{"compound": "Sc at the bcc-Mo Σ17 (530)[001] symmetric tilt grain boundary", "system": "area per solute atom of 0.87 nm²", "method": "RPBE", "remark": "only its sign in r2SCAN was checked against measurements", "Rice-Wang change in the work of separation per solute atom (negative if embrittling) (solute left where the cleavage finds it) [eV]": -0.45}
{"compound": "dissociation of adsorbed CH3C(CH3)NCH into adsorbed CH3C(CH3)N and CH on the Al-terminated NiAl(100) surface", "method": "harmonic transition-state theory on RPBE//rev-vdW-DF2", "remark": "a structure isn't fully relaxed", "log10 of the forward rate constant in s⁻¹ (200 °C)": 4.1, "log10 of the forward rate constant in s⁻¹ (300 °C)": 5.9, "log10 of the forward rate constant in s⁻¹ (400 °C)": 7.1, "log10 of the backward rate constant in s⁻¹ (300 °C, per site at unit coverages)": -5.5}
{"compound": "wurtzite GaN alloyed with Ca and Ge at 12.5% and 12.5% of the cation sites, respectively", "system": "zero stress, single Ga36Ca6Ge6N48 SQS, homogeneous polarization switching via the nonpolar h-BN-like phase", "method": "LDA", "remark": "not checked against measurements", "switching barrier [meV per formula unit]": 380.2, "energy of the reversed state relative to the start, with the dopants left in place [meV per formula unit]": -3.3, "spontaneous polarization (half the charge switched along c) [μC/cm²]": 129.9}
{"compound": "As2Se3", "space_group": "C2/m", "system": "Bi on Se's site, on the 4i site with 3 As neighbours at a mean 2.58 Å", "method": "DD-RSH-CAM", "remark": "spin-orbit coupling matters here, and is left out; this method missed its lab check", "transition level above valence band (+1/-1) [eV]": 0.43, "transition level below conduction band (+1/-1) [eV]": 0.51}